Calculated properties

amorphous In-Ga-Zn oxide (In:Ga:Zn = 1:3:6), Zn atom (bonded to 4 O at 1.91 to 2.02 Å), defect-free, quenched sample 2 by r2SCAN with semicore states (remark: such values missed their lab check; a learned potential made the glass) → ⁶⁷Zn quadrupolar coupling constant C_Q -20.4 MHz
N_O defect in a-In-Ga-Zn-O with a cation ratio of In:Ga:Zn = 1:1:2, former O site (originally 3 × Zn at 1.96/1.97/2.12 Å, 1 × In at 2.17 Å), E$_F$ at CB edge, vs. 1/2 N$_2$ and 1/2 O$_2$ by DFT-r2SCAN (remark: a learned potential made the glass; not checked against measurements, and a related check on crystals missed; a single hole may be bound too weakly; one site in one model) → energy of formation for charge state 0 4.42 eV
a-In$_2$O$_3$, In atom (bonded to 6 O at 2.13 to 2.42 Å), quenched, defect-free, sample ID 3 by DFT-r2SCAN (remark: such values missed their lab check, which had only other elements; a learned potential made the glass) → ¹¹⁵In quadrupolar coupling constant C_Q 135 MHz, asymmetry parameter η of the electric field gradient tensor 0.62
monoclinic HfO$_2$ in No. 14, $\mathrm{N_{i}}$ center, total magnetic moment 0 μB for q = -1 and 1 μB for q = -2 by HISS (remark: a lower electronic state was found; one charge is never the lowest (negative U); the carrier changes its orbital on the way; one vibration describes it poorly; the host also self-traps holes; such barriers missed their lab check, and real ones can be far lower) → classical activation energy for hole capture at charge -2, from the CC diagram 0.85 eV
dissociation of an isolated C$_2$F$_3$I molecule into CF$_2$CI and F⁻ upon capture of a free electron, parent molecule: trifluoroiodoethylene by CCSD(T)//ωB97X-D3(BJ) (remark: not checked against measurements) → 0 K thermochemical limit for the reaction 1.51 eV
reaction of adsorbed CoCl$_2$ with adsorbed BH$_2$ to form adsorbed CoCl and BH$_2$Cl on Co(0001) by harmonic transition-state theory on rev-vdW-DF2 (remark: this method missed its lab check on barriers; the saddle is only one stage's, and another may be higher; DFT didn't follow the whole path) → log₁₀(k$_1$/s⁻¹), forward step, per site with θ = 1 for each adsorbed reactant, T = 200 °C 6.5, log₁₀(k$_1$/s⁻¹), forward step, per site with θ = 1 for each adsorbed reactant, T = 300 °C 7.4, log₁₀(k$_1$/s⁻¹), forward step, per site with θ = 1 for each adsorbed reactant, T = 400 °C 8.1, 300 °C reverse rate constant per site at unit coverages, log10(k/s⁻¹) 10.8
Ge, $\mathrm{H_{i}}$–$\mathrm{O_{i}}$, at the measured lattice, charge +1, C2 symmetry, local vibrational mode: the 2nd highest of 5, a bend or wag of H across its bond to O by DFT-r2SCAN → ω$_{harm}$ 1109 cm^-1, harmonic wavenumber for a supercell of 64 lattice sites with single-k-point sampling 1098 cm^-1, ω$_{harm}$ (defect H → D) 826 cm^-1, harmonic wavenumber after ¹⁶O → ¹⁸O isotopic substitution of the defect's oxygen 1105 cm^-1
Heusler GaCu$_2$Sc, r2SCAN-relaxed structure by DFT-HSE06 → specific Sharvin conductance, (001) plane 0.513 ×10¹⁵ S/m², specific Sharvin conductance, (110) plane 0.525 ×10¹⁵ S/m², specific Sharvin conductance, (111) plane 0.556 ×10¹⁵ S/m²